Calculated properties

Q: What does HSE06 give for the Al_Ga–Ca_Ga pair in beta-Ga2O3 (C2/m) (charge 0, spin 1/2, on the Ga site with 6 O at a mean 2.00 Å and the Ga site with 6 O at a mean 2.00 Å, about C1 symmetry, nucleus: Ca with 6 O at 2.14 to 2.32 Å, part of the defect, 2.32 Å from the atom with the most spin)?
A: The quadrupole coupling constant e²qQ/h of ⁴³Ca is -4.33 MHz, the EFG asymmetry parameter η is 0.36, the net unpaired spin inside the atomic Voronoi polyhedron is -0.002 electrons, the site-projected net spin of s character (PAW sphere) is -0.001 electrons and the d-orbital spin population in the atom's PAW sphere is -0.002 electrons.

Task: estimate the HSE06 result for Ca on Al's site next to Ge on Al's site in wurtzite AlN (P63mc) (charge -1, spin 1/2, about C1 symmetry, nucleus: Ca with 5 N at 2.19 to 2.96 Å, part of the defect, 3.28 Å from the atom with the most spin) (remark: this charge is never the stable one).
Answer: quadrupole coupling constant e²qQ/h of ⁴³Ca -1.22 MHz, EFG asymmetry parameter η 0.64 and net unpaired spin inside the atomic Voronoi polyhedron 0.001 electrons